Computed values

Formula  Space group  Functional  Magnetic moment [μB/atom]
Hf2Ti2VSi3  Pm  PBEsol  0.07